First-principles data

[r2SCAN on HSE06 geometries] gallium(III) nitride, P_N-P_N pair, charge +1, spin 1/2, about Cs symmetry, nucleus: Ga with 3 N at 1.92 to 1.93 Å and 1 P at 2.24 Å, 2.24 Å from the atom with the most spin, mean of 2 alike (remark: this charge is never the stable one; the isotropic part lacks core polarization; in a test radical the isotropic part was over 25% off the all-electron value): ⁶⁹Ga isotropic hyperfine coupling = -27.1 MHz, ⁶⁹Ga anisotropic hyperfine parameter b (A∥ = a + 2b) = -1.50 MHz
[r2SCAN on HSE06 geometries] β-gallium(III) oxide [#12], Be_Ga-V_O pair, charge 0, spin 1/2, on the Ga site with 4 O at a mean 1.84 Å and the O site with 3 Ga at a mean 1.91 Å, about Cs symmetry, nucleus: Ga with 6 O at 1.93 to 2.12 Å, 3.08 Å from the atom with the most spin, mean of 2 alike (remark: this charge is never the stable one; the isotropic part lacks core polarization; in a test radical the isotropic part was over 25% off the all-electron value): ⁶⁹Ga isotropic hyperfine coupling = 54.5 MHz, ⁶⁹Ga anisotropic hyperfine parameter b (A∥ = a + 2b) = 0.70 MHz